Computed values

Crystal, Symmetry, Case, Theory, Remark, V/N [Å^3/atom]
InGaBiI, P63mc, -, vdW-DF-cx, -, 36.8
IrRu₃, "P3̄m1, trigonal", +1% equibiaxial strain in (112̄0), PBEsol, -, 13.7
GaIn₃PSb₃, "Pmm2, orthorhombic", -, r2SCAN+D3(BJ)-ATM, -, 30.7
HfMg₄Sr, "P6̄m2, hexagonal", -, LDA, -, 24.5
Hg₃Sb, "Fm3̄m, cubic", -, PBE, -, 26.2
Sb₂S₂Te, "I4/mmm, tetragonal", -, r2SCAN, -, 25.7
Co₂Pd₂GeSi, "P6̄m2, hexagonal", -, PET-OMat-S (machine-learned potential), not the ground state, 13.2
ordered Hf₀.₅Zr₀.₅O₂, "I4₁/a, tetragonal", -, MACE-MPA-0+D3(BJ) (machine-learned potential), -, 11.3